r2SCAN predicts that Mo2 Nb2 Ta1 (space group Cmcm, #63) has a DOS at E<sub>F</sub> with SOC of 0.75 per eV per atom.

r2SCAN gives Mn1 W3 (space group Pm-3n, #223) a V/N of 15.2 Å^3/atom.

r2SCAN+U predicts that Ni1 O6 Rh1 Y2 (space group P2<sub>1</sub>/c, #14) has a d<sub>NN</sub>(Rh–O) of 1.98 angstrom, a d<sub>NN</sub>(Ni–O) of 2.03 angstrom and a d<sub>NN</sub>(Y–O) of 2.24 angstrom.

r2SCAN predicts that LiAt (space group P63mc) has a bandgap (r2SCAN, SOC not included) of 3.85 eV.

r2SCAN gives Ag1 Rb1 S1 (space group Cmcm, #63) a bandgap (r2SCAN, SOC not included) of 2.42 eV.

r2SCAN predicts that Au1 Cr1 Ge1 S3 (space group Cmcm, #63) has a magnitude of the Ge quadrupole coupling constant of 36.8 MHz and a highest nuclear quadrupole resonance frequency of germanium of 5.66 MHz.

HSE06 predicts that F6 Hg3 Se2 Sn1 (space group P-3m1, #164) has a calculated electronic band gap of 3.50 eV.

r2SCAN shifted to the HSE06 gap gives F6 Pb1 Rb1 Sc1 (space group Imma, #74) a direct absorption edge (α = 1 μm⁻¹) of 5.84 eV, a calculated offset of the absorption onset above the band gap of 0.34 eV, a direct absorption edge (α = 10 μm⁻¹) of 6.42 eV, a coefficient of direct absorption for 589 nm light of 0.00 per μm and an ideal solar cell efficiency for a 0.5 μm thick absorber with direct absorption only of 0.0 %.

r2SCAN gives Ir1 Mg1 O4 (space group Pnc2, #30) a B<sub>0</sub> of 163 GPa.

HSE06 predicts that Li8CrS6 (space group P63cm) has a calculated electronic band gap of 2.32 eV.

r2SCAN predicts that KTm2Cu3Se5 (space group Cmcm) has an elastic constant C<sub>44</sub> of 27.0 GPa, an elastic constant C<sub>55</sub> of 28.0 GPa and an elastic constant C<sub>66</sub> of 31.6 GPa.

HSE06 gives Rb3LaO3 (space group Imma) a calculated lowest direct bandgap of 2.51 eV and a calculated electronic band gap E<sub>g</sub> with SOC included of 2.46 eV.